{"formula": "L10 FePt", "sg": "P4/mmm, tetragonal", "case": "(110)-oriented surface, slab thickness = 11.4 Å", "xc": "DFT-PBEsol", "remark": "doubtful", "spin polarisation of the electronic states near the Fermi level [%]": -59.77}
{"formula": "NiAs-type CrSb", "sg": "P63/mmc", "case": "(11-20) surface, 3.9 Å film", "xc": "DFT-PBEsol", "remark": "doubtful", "spin polarisation of the electronic states near the Fermi level [%]": 74.52}
{"formula": "Heusler Co2MnGa", "case": "(110)-oriented surface, slab thickness = 6.1 Å", "xc": "DFT-PBE", "spin polarisation of the electronic states near the Fermi level [%]": -6.62, "maximum local spin moment [μB]": 3.174}
{"formula": "ordered Hf0.5Ti0.5C", "sg": "P4/mmm, tetragonal", "case": "manganese incorporated on the titanium sublattice (MnTi), Mn doping level: 25%", "xc": "DFT (LDA)", "spin polarisation of the electronic states near the Fermi level [%]": 0.63, "total magnetic moment per cell [μB]": 2.507, "maximum local spin moment [μB]": 2.212}
{"formula": "MnCoNi2", "sg": "F-43m, cubic", "case": "(110)-oriented surface, slab thickness = 7.9 Å", "xc": "DFT-PBEsol", "spin polarisation of the electronic states near the Fermi level [%]": -48.86, "maximum local spin moment [μB]": 3.494}
{"formula": "CoCu", "sg": "P-6m2", "case": "(11-20) surface, 7.4 Å film", "xc": "PW91", "remark": "doubtful", "spin polarisation of the electronic states near the Fermi level [%]": -72.56}
{"formula": "HfZr2VSe8", "sg": "C2/m, monoclinic", "case": "free-standing 2D crystal, number of layers: 1", "xc": "PBE+D3(BJ)", "spin polarisation of the electronic states near the Fermi level [%]": 81.60}
{"formula": "NiPS4", "sg": "C2/m, monoclinic", "case": "free-standing 2D crystal, 2 monolayers", "xc": "r2SCAN+rVV10", "remark": "doubtful: differences from other cells or methods may come from unequal k-meshes, smearings or other settings", "spin polarisation of the electronic states near the Fermi level [%]": 99.89}
{"formula": "FeSe", "case": "arsenic incorporated on the selenium sublattice (AsSe) in a sheet, As doping level: 25%", "xc": "DFT-PBEsol", "spin polarisation of the electronic states near the Fermi level [%]": -33.10}
{"formula": "HfNbS4", "sg": "P-3m1, trigonal", "case": "vanadium incorporated on the niobium sublattice, 1 of 4 replaced", "xc": "PBE+D3(BJ)", "spin polarisation of the electronic states near the Fermi level [%]": 20.57}
{"formula": "VSnSe4", "sg": "C2/m, monoclinic", "case": "free-standing 2D crystal, 2 monolayers", "xc": "DFT-PBEsol", "remark": "doubtful", "spin polarisation of the electronic states near the Fermi level [%]": 37.55}
{"formula": "Ba2HfRuO6", "sg": "P4/mmm, tetragonal", "case": "fluorine incorporated on the oxygen sublattice (FO) (next to 2 Ru), F doping level: 8.33%", "xc": "DFT-r2SCAN", "remark": "not the ground state; doubtful", "spin polarisation of the electronic states near the Fermi level [%]": -50.50, "total magnetic moment per cell [μB]": 3.775, "maximum local spin moment [μB]": 1.403}
{"formula": "CoPtAgAl", "sg": "F-43m", "case": "(110) surface, 4.3 Å film", "xc": "DFT-PBEsol", "spin polarisation of the electronic states near the Fermi level [%]": -58.63}
{"formula": "TiCrTe4", "sg": "C2/m", "case": "sheet, 1 layer", "xc": "DFT (LDA)", "remark": "doubtful", "spin polarisation of the electronic states near the Fermi level [%]": 32.74}
{"formula": "TaMoTe4", "sg": "P-6m2, hexagonal", "case": "iron incorporated on the molybdenum sublattice (FeMo), 1 of 4 replaced", "xc": "rev-vdW-DF2", "spin polarisation of the electronic states near the Fermi level [%]": 9.45, "total magnetic moment per cell [μB]": 1.357, "maximum local spin moment [μB]": 1.612}
{"formula": "CoTi", "sg": "Pm-3m, cubic", "case": "(110)-oriented surface, slab thickness = 12.5 Å", "xc": "DFT-PBEsol", "remark": "doubtful", "spin polarisation of the electronic states near the Fermi level [%]": 14.70, "maximum local spin moment [μB]": 0.528}